Calculated properties

Crystal; Case; Theory; Remark; Result
4H-SiC; vanadium on the Si site, 4H polytype, charge -1, spin 1, on the quasi-cubic site of Si, about C3v symmetry, nucleus: V with 4 C at 2.02 to 2.06 Å, part of the defect and with the most spin; hybrid DFT (HSE06); -; "spin density integrated over the atom's Voronoi cell 1.876 electrons; net s-electron spin within the atom's projector augmented-wave sphere 0.016 electrons; local p-channel spin population (PAW-sphere projection) 0.007 electrons; d contribution to the site's PAW-sphere spin magnetisation 1.812 electrons"
post-reaction adduct of the gas-phase exchange reaction ZrCl4 + Al(N(CH3)2)3 → Zr(N(CH3)2)Cl3 + Al(N(CH3)2)2Cl; singlet; ωB97X-D3(BJ); -; "Al-Cl internuclear distance for the bond formed in going from reactants to products 2.13 Å; Mayer bond order of the new Al–Cl bond made by the reaction 1.16"
β-ZrF4(100) slab; reaction Zr* + 4 F* + 3 Hacnac(g) → Zr vacancy + ZrF(acnac)3(g) + 3 HF(g) (acnac = 4-iminopent-2-en-2-olate) at a top Zr atom (originally bonded to 6 F), 1.54 nm² cell; r2SCAN+rVV10; this method missed its lab check on which materials etch; energy of the overall reaction per atom removed 3.88 eV
single Sb adatom at a densely packed step edge of Ta(110); -; r2SCAN+rVV10; "the program warned about an electronic state; the slab's magnetism may be an artefact"; ΔE(terrace → step foot) -0.834 eV